First-principles data

CsRbSiTeSeS (space group C2/m)
functional: r2SCAN+rVV10
energy of formation: -1.11 eV/atom

KVOF₄ (space group P2₁/c)
functional: r2SCAN meta-GGA
energy of formation: -3.06 eV/atom

Ca₃Au₄Sn₄ (space group Immm)
functional: r2SCAN meta-GGA
energy of formation: -0.60 eV/atom

K2Pu3O8(TeO3)2 (space group P-1)
functional: r2SCAN meta-GGA
energy of formation: -2.24 eV/atom

La₂Ni₃PdGa₄ (space group P4̄m2)
functional: r2SCAN meta-GGA
energy of formation: -0.63 eV/atom

ZnNiCrO₄ (space group Imma)
functional: r2SCAN+U
energy of formation: -1.75 eV/atom

Y₃Mg₉Ag₂ (space group Immm)
functional: r2SCAN meta-GGA
energy of formation: -0.10 eV/atom

La₄RuSe₃ (space group P2/c)
functional: r2SCAN+rVV10
energy of formation: -1.74 eV/atom